DFT results

According to r2SCAN+rVV10, a loss peak (mostly the O-H stretch of OH bonded to Ru and Si) in the infrared difference spectrum (after less before, reacting groups only, field normal to the surface, 20 cm-1 line width) of the step O-Ru(C5H5)* + H2O + H2O → O-Ru(OH)* + CpH + H2O (earlier: RuCp2 binds at O-H and loses Cp as CpH) on α-cristobalite SiO2(101) with 4.9 single silanols per nm² (1.6 nm² cell) (remark: not checked against measurements; the product may have lower forms) has an integrated IR intensity of a single line as high as the loss peak, per cell of 7.8 km/mol.